HSE06 run on rutile SnO2 (P42/mnm), yttrium substituting for tin (YSn), charge 0, spin 1/2, about Cs symmetry, nucleus: O with 2 Sn at 2.14 to 2.15 Å and 1 Y at 2.38 Å, with the most spin finished: ¹⁷O HFC principal value Aii (lowest in magnitude) = 77.4 MHz, ¹⁷O HFC principal value Aii (second largest in magnitude) = 80.7 MHz, ¹⁷O principal hyperfine coupling constant (largest in magnitude) = -307 MHz, core-polarization contribution to the ¹⁷O isotropic hyperfine coupling constant = 110 MHz
HSE06 ΔSCF on r²SCAN geometries run on glassy Ga2O3, O atom (neighbours Ga at 1.86 Å (which has 5 O), Ga at 1.92 Å (6 O), Ga at 1.95 Å (5 O)), defect-free, melt-quenched sample 7 (remark: not checked against measurements; a learned potential made the glass) finished: XPS chemical shift ΔEb of the O 1s level relative to its mean in the defect-free film = -1.02 eV
PBEsol at r²SCAN's lattice run on cubic BAs (F-43m), As on B's site next to C on As's site, charge -1, C3v symmetry (remark: the cell may be too small; may depend on the cell's size and k-points) finished: average distance between the defect C atom and 3 neighboring B atoms = 1.644 angstrom
harmonic transition-state theory on optB88-vdW//rev-vdW-DF2 run on SiH3CH3(ads) → SiH2CH3(ads) + H(ads) over O-precovered (13.4 per nm²) Ru/Si-terminated RuSi(110) of the CsCl type, in-plane cell area 0.97 nm² (remark: the same calculation in rev-vdW-DF2 missed its lab check on clean surfaces' barriers; the layer has a lower arrangement that the search missed; the surface itself rearranges; counts from the reactant's rearranged layer; the top may be too high, as its layer is in a higher form than the reactant's; may include a further rebuilding of the surface; the barrier may be too low, as DFT didn't follow the whole path) finished: log₁₀ of the reaction probability per gas-surface collision at 300 °C, without blocking by the layer = -13.2
HSE06 on r²SCAN+rVV10 geometries run on bilayer of HfSSe (S-Hf-Se from the bottom) on HfSe2 in AbC AcB stacking, stacking sequence read from the bottom up, capital letters denote anions, lattice-matched by strain (remark: not checked against measurements) finished: valence band maximum at the Γ point with respect to the top-surface vacuum level = -6.030 eV, proportion of the valence-band-edge state localised in layer 1 from the bottom = 100 %, proportion of the valence-band-edge state localised in layer 2 from the bottom = 0.00 %, CBM at M vs. vacuum (top surface) = -4.879 eV, layer-projected weight of the conduction band minimum (CBM) on layer 1 from the bottom = 80 %, layer-projected weight of the conduction band minimum (CBM) on layer 2 from the bottom = 20 %
harmonic transition-state theory on optB88-vdW//rev-vdW-DF2 run on reaction Ru(C6H6)(tmm)* + O* → Ru(cyclo[CCHCHCHCHCH])(tmm)* + OH* on Ru(0001), tmm: trimethylenemethane (remark: the same calculation in rev-vdW-DF2 missed its lab check on barriers; an adsorbate's ring lies on the surface, and has nearly left its metal) finished: log10 of the reverse rate constant in s⁻¹ at 300 °C, per site at unit coverages = -19.7
optB88-vdW on rev-vdW-DF2 geometries run on pristine (110) face of NiAl, ordered monolayer of the thiol C12H26S (R-SH → RS* + ½ H2, R = dodecyl), grafting density 3.46 molecules/nm², 2 per simulation cell (remark: this kind of calculation missed its lab check; such changes were mostly too negative; noisy by about 0.05 eV) finished: work function change upon coating = -1.02 eV
r²SCAN+rVV10 run on a shorted capacitor of polar (Pca21) Hf0.5Zr0.5O2 (001) between W(110) electrodes, 8 cation planes thick, ordered alloy, bcc W strained to fit the film, abrupt single-domain model, polarization counted from cubic fluorite, with Mo in place of the metal of the electrode's first plane at its top interface, polarized away from the top interface, at the interface that the polarization points toward (remark: not checked against measurements) finished: N_contacts/A for O(film)–W(electrode) = 8.8 per nm², shortest O(film)–W(electrode) distance = 2.02 angstrom, average O(film)–W(electrode) contact distance = 2.09 angstrom, N_contacts/A for Zr(film)–W(electrode) = 15.1 per nm², shortest Zr(film)–W(electrode) distance = 2.82 angstrom, average Zr(film)–W(electrode) contact distance = 3.26 angstrom
r²SCAN+rVV10//rev-vdW-DF2 run on surface decomposition of CH3N(CH2)CH2CH2N* to CH2N(CH2)CH2CH2N* + H* on the Al termination of Ni2Al3(10-11) (remark: the same calculation in rev-vdW-DF2 missed its lab check) finished: Ea from the adsorbed reactant = 1.73 eV
HSE06-D3(BJ)//r²SCAN+rVV10 with a ωB97M-V cluster correction run on low-cristobalite SiO2(101) with 4.9 OCH3 per square nanometre, etch step (*O)3Si(OCH3) + HF(g) + H2O(g) → (*O)3SiF + CH3OH(g) + H2O(g) (HF replacing OCH3, with H2O as the proton's relay), simulation cell of 1.63 nm² (remark: not checked against measurements) finished: total adsorption energy of the two co-adsorbed reactants (negative for exothermic adsorption) = -1.05 eV, overall reaction energy (isolated reactants to isolated products) = -0.13 eV, final-state energy relative to the separated reactants (products still adsorbed) = -0.29 eV, E_des (both gaseous products together) = 0.16 eV
LC-ωPBE-D3(BJ)/SMD//B3LYP-D4 run on scission of the B–O bond in the borosilicate glass model cluster B(OH)2-OSi(OH)3 by aqueous HF2⁻, associative pathway, 4 additional explicit waters, etchant concentration 1 mol/L (remark: this method missed its lab check) finished: Gibbs free energy of association of the separated reactants into the reactant complex at 25 °C = 6.4 kJ mol⁻¹, free energy of TS1 (B–F formation with H transfer) relative to the isolated reactants at 25 °C = 40.9 kJ mol⁻¹, Gibbs free energy of the intermediate (adduct) relative to the separated reactants at 25 °C = 3.3 kJ mol⁻¹, ΔG_TS2 (B-O breaking + H transfer, T = 25 °C, relative to the free reactants) = 38.3 kJ mol⁻¹, free energy of the product complex with respect to the isolated reactants at 25 °C = 18.9 kJ mol⁻¹
HISS + transition-state theory with a kT/h prefactor run on regular O atom near the interface of Al2O3 on cation-terminated In0.5Ga0.5As(001), 0.5 Å into the amorphous Al2O3 from interface 1, the upper cation-terminated (001) face of In0.5Ga0.5As against Al2O3, total charge +1, reaction: H in a bond of the channel → H on the interface's O (remark: one path at one site in one model; the bonds that change differ from those named; the products have a lower arrangement; not checked against measurements) finished: log10 of the reverse-reaction rate per second with zero-point vibrational energy correction, 125 °C = 8.1, log10 of the reverse-reaction rate per second with zero-point vibrational energy correction, 400 °C = 10.3
HSE06 on r²SCAN geometries run on amorphous gallium-zinc oxide (1:2 Ga:Zn), Zn atom (bonded to 4 O; 3.60 Å from the defect) at interstitial H (charge +1; as a hydroxyl; nearest metals Zn at 2.4 Å, Ga at 2.4 Å, Zn at 2.5 Å, Zn at 2.7 Å and Ga at 2.9 Å) (remark: such values missed their lab check; a learned potential made the glass) finished: C_Q (e²qQ/h) of ⁶⁷Zn = 25.0 MHz
PBEsol run on Rh (Fm-3m), solute Co on the (111) surface, unreconstructed, with the B step (close-packed, with a triangular microfacet), on the vicinal (332) surface with terraces 12.3 Å wide, one Co per 8.0 Å of step, with Co in place of a step-edge Rh atom (remark: converged only to about 0.04 eV) finished: change in work function (Φ − Φ_clean) = 0.08 eV
r2SCAN run on interstitial O2 molecule in a-InGaO with In:Ga = 3:1, EF at the CBM, relative to O2 gas (remark: a learned potential made the glass; not checked against measurements, and a related check on crystals missed; without dispersion) finished: standard deviation of the formation energy across sites adjacent to voids in charge state 0 = 0.22 eV, standard deviation of the formation energy across sites adjacent to voids in charge state -1 = 0.25 eV, standard deviation of the formation energy across sites adjacent to voids in charge state -2 = 0.19 eV
LAK on r²SCAN geometries run on a-In–Ga–Zn–O with cation ratio In:Ga:Zn = 1:2:1, O atom (bonded to 2 Ga and 1 Zn; 2.64 Å from the defect) at an O vacancy holding one H (charge -1; as H on metal; the missing O was bonded to 1 In and 2 Ga; nearest metals Ga at 1.9 Å, Ga at 1.9 Å, Zn at 3.0 Å, Ga at 3.1 Å and Ga at 3.2 Å) (remark: such values missed their lab check; a learned potential made the glass; it may ionize in a larger cell; metals trap two of the electrons, and in HSE06 such forms are almost never as stable as charge +1; includes a lasting rearrangement of the glass) finished: C_Q(¹⁷O) = 4.97 MHz